Calculated properties

compound, symmetry, experiment, functional, result
merenskyite (palladium ditelluride), -, "density = 8.3 g/cm³ (Cd(OH)2 (C6) type, single crystal, X-ray density)", optB86b-vdW, calculated density 8.12 g/cc; ΔE vs. competing phases -47 meV/atom; D(E_F) 0.50 per eV per atom
orthorhombic Cu4Er3Ge4, "Immm, no. 71", -, r2SCAN, calculated density 9.28 g/cc; ΔE vs. competing phases -33 meV/atom; D(E_F) 0.19 per eV per atom
hexagonal RuUSb, "P-62m, no. 189", -, r2SCAN, calculated density 12.08 g/cc; ΔE vs. competing phases 36 meV/atom; crystal binding energy relative to isolated atoms 5.28 eV/atom; D(E_F) 0.65 per eV per atom
tetragonal Ag2Sc, "I4/mmm, no. 139", -, r2SCAN, calculated density 7.78 g/cc; ΔE vs. competing phases -56 meV/atom; crystal binding energy relative to isolated atoms 3.54 eV/atom; D(E_F) 0.37 per eV per atom
tetragonal Ga7ZnCa2, "P-4m2, no. 115", -, r2SCAN, calculated density 5.40 g/cc; ΔE vs. competing phases 1 meV/atom; crystal binding energy relative to isolated atoms 2.98 eV/atom; D(E_F) 0.21 per eV per atom
hexagonal AlInS3, "P61, no. 169", -, r2SCAN+rVV10, calculated density 3.40 g/cc; ΔE vs. competing phases 4 meV/atom; crystal binding energy relative to isolated atoms 4.14 eV/atom
W2O5, Cmmm, -, r2SCANh, calculated density 8.11 g/cc
orthorhombic Cs3TlS2O8, "Pmn21, no. 31", -, r2SCAN, calculated density 4.76 g/cc; ΔE vs. competing phases 3 meV/atom; crystal binding energy relative to isolated atoms 4.19 eV/atom
orthorhombic AlYSe3, "Pnma, no. 62", -, r2SCAN, calculated density 4.90 g/cc; ΔE vs. competing phases 98 meV/atom; crystal binding energy relative to isolated atoms 4.56 eV/atom
orthorhombic IrHfSi, "Pnma, no. 62", -, r2SCAN, calculated density 14.07 g/cc; ΔE vs. competing phases -116 meV/atom; crystal binding energy relative to isolated atoms 7.21 eV/atom; D(E_F) 0.58 per eV per atom
hexagonal indium(II) sulfide, "P63/mmc, no. 194", "InS (orthorhombic, Pnnm): density = 5.2 g/cm³ (298 K)", r2SCAN, calculated density 4.43 g/cc; ΔE vs. competing phases -39 meV/atom; crystal binding energy relative to isolated atoms 3.37 eV/atom
α-quartz silicon(IV) oxide, "P3221, no. 154", "density = 2.65 g/cm³ (β-quartz (low-temperature, trigonal), 298 K), cohesive energy = 446 kcal/mol (quartz, 298 K)", r2SCAN+rVV10, calculated density 2.71 g/cc; ΔE vs. competing phases -378 meV/atom; crystal binding energy relative to isolated atoms 6.56 eV/atom
tetragonal Zn2Cu4Dy, "I4/mmm, no. 139", -, r2SCAN, calculated density 9.06 g/cc; ΔE vs. competing phases 12 meV/atom; D(E_F) 0.45 per eV per atom
trigonal Al2Co3Si, "P-3m1, no. 164", -, r2SCAN, calculated density 6.53 g/cc; ΔE vs. competing phases 3 meV/atom; crystal binding energy relative to isolated atoms 4.86 eV/atom; D(E_F) 0.32 per eV per atom
Y4BSe3, Cmmm, -, r2SCAN, calculated density 5.42 g/cc; ΔE vs. competing phases 12 meV/atom; crystal binding energy relative to isolated atoms 5.49 eV/atom; D(E_F) 0.25 per eV per atom
rhombohedral VTi6O12, "R-3, no. 148", -, r2SCAN, calculated density 4.64 g/cc; ΔE vs. competing phases 41 meV/atom; crystal binding energy relative to isolated atoms 6.67 eV/atom; D(E_F) 0.38 per eV per atom